First-principles data

Within ωB97M-V/SMD//B3LYP-D4, the aqueous oxidation of the Si-H bond of SiH-H on an edge of a ten-atom cage cut from silicon and capped with H, as on a (100) face (a cluster model of silicon) by H2SO5 (3 further explicit waters, etchant at 1 mol/L, its parts already together, one-step oxidation) (remark: this method missed its lab check; B3LYP-D4 and ωB97M-V disagree, so the saddle may be misplaced; probably too high, as this functional overestimates saddles with a long O-O bond) is found to have an overall free-energy barrier ΔG‡ (25 °C, largest climb from the reactants or any earlier minimum) of 139.8 kJ mol⁻¹ and a base-10 logarithm of the per-bond Eyring rate in s⁻¹ at 25 °C and a pre-associated etchant concentration of 1 mol L⁻¹ of -11.7. a missing W atom near the interface between an amorphous HfO₂ overlayer and monolayer WS₂ (3.1 Å into the monolayer WS2 from interface 2, at a site bonded to 6 S) was studied in HISS (remark: one site in one model; a metastable level in HSE06; the carrier is trapped on other atoms nearby; the same calculation in HSE06 missed its lab check), where its trap level E_t(0/-1) measured from E_V of the WS₂ monolayer equals 0.67 eV. inward diffusion of H at the Al-terminated γ-TiAl(110) surface (indices of the four-atom cell, 1.5 H atoms/nm², from its most stable site up to 2.15 Å deep to that 2.15 to 5 Å deep) was studied in RPBE on rescaled rev-vdW-DF2 geometries (remark: not checked against measurements), where its overall activation barrier E_a (not ZPE-corrected) equals 0.44 eV. Within optB88-vdW on rev-vdW-DF2 geometries, an ordered monolayer of the thiol C12H23F3S (R-SH → RS* + ½ H2, R = 12,12,12-trifluorododecyl) on Rh(111) (clean surface) (remark: not checked against measurements; a small difference, which magnifies errors) is found to have a reaction energy per additional molecule as coverage goes from 3.22 to 4.02 nm⁻² (negative if favourable) of -3.6 eV and a reaction energy per additional molecule as coverage goes from 4.02 to 4.60 nm⁻² (negative if favourable) of -2.5 eV. AgScP₂S₆ monolayer, CuInP₂S₆ structure type (relaxed from a polar start, dipole pointing up) was studied in LDA (remark: not checked against measurements; it has no polar well), where its in-plane lattice constant equals 6.036 Å, its thickness between the outermost atomic planes equals 3.32 Å and its electrostatic potential offset of the upper vacuum from the lower vacuum equals 0.001 V. Within PBE0-D3(BJ)/SMD//B3LYP-D4, the aqueous cleavage of the Al-N bond of Al(OH)2(H2O)-NHAl(OH)2(H2O) (a cluster model of AlN) by NH2OH (by its O) (3 further explicit waters, etchant at 1 mol/L, a path on which the metal first binds the new group) (remark: this method missed its lab check; the change with temperature is unreliable; the metal has fewer neighbors than in many solids, so may react far more easily than its film; the metal may hold too few waters; ωB97M-V's barriers on metals are below measured ones; forms with a further bridge, which can be much lower, were left out) is found to have a log10 of the pseudo-first-order Eyring rate constant per bond in s⁻¹ at 80 °C and 1 mol/L etchant of 2.9. Within HSE06 on r2SCAN geometries, a Zn atom (bonded to 4 O; 2.53 Å from the defect) at an O vacancy (charge +2; the missing O was bonded to 1 In, 1 Ga and 1 Zn; nearest metals Zn at 1.9 Å, In at 2.2 Å, Zn at 2.5 Å, Ga at 3.1 Å and Zn at 3.4 Å) in amorphous InGaZnO4 (cooled at 270 K/ps) (remark: such values missed their lab check; a learned potential made the glass; includes a lasting rearrangement of the glass) is found to have a QCC C_Q for Zn-67 of 29.4 MHz. Within harmonic transition-state theory on rev-vdW-DF2, the reaction Ni(dmap)2* → Ni(CH3N(CH3)CHCH(CH3)O)(dmap)* + H* on Ni/Si-terminated NiSi(111) precovered with 3.9 CH3 per nm² (1.54 nm² cell, dmap: 1-dimethylamino-2-propoxide) (remark: this method missed its lab check on clean surfaces' barriers; the layer rearranges into a higher form than its reference, and a lower one may exist; may be too fast, as any rise to the separated fragments isn't counted) is found to have a log10(reaction probability per collision from the gas) at 300 °C, site blocking by the layer ignored of 0.0. Within PBE0-D3(BJ)/SMD//B3LYP-D4, the cleavage of the In–N bond by aqueous OH⁻ in the In(OH)F(H₂O)-NHIn(OH)₂(H₂O) cluster model of InN (3 further explicit waters, etchant at 1 mol/L, hydrolysis) (remark: this method missed its lab check; the metal has fewer neighbors than in many solids, so may react far more easily than its film; the metal may hold too few waters; ωB97M-V's barriers on metals are below measured ones; forms with a further bridge, which can be much lower, were left out) is found to have an overall free-energy barrier ΔG‡ (25 °C, largest climb from the reactants or any earlier minimum) of 54.6 kJ mol⁻¹ and a log10 of the pseudo-first-order Eyring rate constant per bond in s⁻¹ at 25 °C and 1 mol/L etchant of 3.2. Within optB88-vdW on rev-vdW-DF2 geometries, an ordered monolayer of the phosphonic acid C10H6F17O3P (R-PO(OH)2 → RPO3H* + ½ H2, R = 1H,1H,2H,2H-perfluorodecyl) on bare Ni(111) (2.4 molecules per nm², 1 per cell) (remark: not checked against measurements) is found to have a monolayer formation energy per molecule from the uncoated substrate and the vapor (negative values favorable) of -2.63 eV. Pd_Si in Si (with the pure elements as reservoirs) was studied in HSE06 (remark: a hybrid suits this metal reservoir poorly; not checked against measurements), where its E_form at the VBM (q = +1) equals 0.83 eV. Within PBEsol, the band of the bend of OH bonded to two Hf and Mo (the higher in wavenumber of 2 such; one mode per cell) at the reacting site after the step N-H* + MoO2Cl2 → N-MoO2Cl* + HCl on aminated monoclinic HfO₂(001) covered with bridging NH₂ (3.8 per nm²) and bridging OH (3.8 per nm²) (1.1 nm² cell) (remark: not checked against measurements; the product may have lower forms; rough, from few k-points) is found to have a sum of the two in-plane components of the infrared intensity per cell of 460 km/mol.